First-principles data

According to GGA-PBEsol, the band of the O-H stretch of hydrogen-bonded OH bonded to Si (the higher in wavenumber of 2 such; 2 modes per cell) on amorphous SiO2 with 4.1 OH per nm² (1.5 nm² cell) (remark: one small patch, and a learned potential made the glass) has an average length of the bonds undergoing the stretching vibration of 0.989 Å.
According to rev-vdW-DF2, the band of the Si-H stretch of SiH bonded to three Si (one mode per cell) at the reacting site before the step SbH3(g) → SbH2* + H* (at two bonded surface atoms (bare Si and bare Si)) on otherwise H-covered Si(110) (1.3 nm² cell) has an average length of the bonds undergoing the stretching vibration of 1.506 Å.
At the r2SCAN+rVV10 level, the band of the Si-N stretch of NH bonded to two Si (mixed with the rock of NH2 bonded to Si; bend of NH bonded to two Si; one mode per cell) on amorphous Si3N4 with 4.3 NH2 and 4.3 NH per nm² (1.2 nm² cell) (remark: one small patch, and a learned potential made the glass) shows an average length of the bonds undergoing the stretching vibration of 1.710 Å and a Cartesian IFC between the bonded atoms in the bond direction of 21.1 eV/Å².